Calculated properties

Calculations on Ba2Sn3O8 [C2/m] with PBEsol yield an onset of strong absorption (10 per μm) of 3.870 eV, a reflectance at 589 nm of 12.51 %, a refractive index at 589 nm of 2.095, an extinction coefficient at 589 nm of 0.000, a refractive index at 193 nm of 2.343 and an extinction coefficient at 193 nm of 0.776. Calculations on Cr2ZrS4 [C2/m] with LDA yield a density of states within about 0.2 eV of the Fermi level of 0.463 states/eV per atom, a spin polarisation near the Fermi level of 4.48 % and a largest spin moment on one atom of 2.760 μB. Calculations on SrMg2As2 [P-3m1] with r²SCAN+SOC (remark: doubtful: it includes the strain energy of another functional's geometry) yield an energy of formation of -1.2 eV/atom. With PBEsol+D3(BJ), we obtain for CsAuClF2 (1 0 0) [C2/m] (9.4 Å thin film) an ionization energy of 5.8 eV. With DD-PBE0, we obtain for a neutral P interstitial in Ga3BP4 [Amm2] (32-atom cell) (remark: doubtful) a net spin moment of the cell of 0.250 μB and a largest spin moment on one atom of 0.044 μB. Calculations on a neutral vacant Ta site (site 3 of 5) in Ta5VC3 [P3m1] (supercell size: 36 atoms) with MS1 yield a density of states within about 0.4 eV of the Fermi level of 0.421 states/eV per atom. With r²SCAN+SOC, we obtain for a Hf substitutional on Sc (site 1 of 3) in Sc5SiS5 [C2/m] (substituted fraction x = 1/20) a density of states within about 0.4 eV of the Fermi level of 0.236 states/eV per atom. Calculations on a neutral Se antisite on the Sn site in YSnSe2O [P4/nmm] (supercell size: 30 atoms) with HSE06+D3(BJ) (remark: doubtful) yield a density of states within about 0.4 eV of the Fermi level of 0.148 states/eV per atom. With AM05, we obtain for a neutral vacant La site in LaRh2P2 [P4/nmm] (40-atom supercell, elemental reference states) (remark: doubtful: it includes the strain energy of another functional's geometry) a defect formation energy of 5.3 eV. Calculations on Bi substituting for Ta (site 1 of 2) in SrTa4O11 [P6322] (1 in 8) with r2SCAN yield a substitution energy of 8.2 eV. Calculations on Ti2NbB4 [Immm] with MACE-MPA-0 (machine-learned potential) yield a lowest optical phonon at the zone centre (negative if imaginary) of 218.6 cm⁻¹. With r2SCAN, we obtain for a neutral vacant Pd site (site 2 of 2) in Pd4GeSe8 [R-3m] (supercell size: 26 atoms) a density of states within about 0.4 eV of the Fermi level of 0.434 states/eV per atom. With r2SCAN, we obtain for a Cl substitutional on S in AgInGeS4 [I-4] (substituted fraction x = 1/20) a net spin moment of the cell of 1 μB and a largest spin moment on one atom of 0.231 μB. With HSE03, we obtain for DyNi2Ge2 [I4/mmm] a density of states within about 0.4 eV of the Fermi level of 0.486 states/eV per atom, a spin polarisation near the Fermi level of -7.56 % and a largest spin moment on one atom of 5.067 μB. With LAK, we obtain for a neutral O interstitial in TiW2MoAl12 [Pmm2] (32-atom cell) a density of states within about 0.4 eV of the Fermi level of 0.277 states/eV per atom. Calculations on a neutral Ag vacancy (12-fold site) in ScAg8Zn4 [C2/m] (26-atom cell) with r2SCAN yield a density of states within about 0.4 eV of the Fermi level of 0.412 states/eV per atom.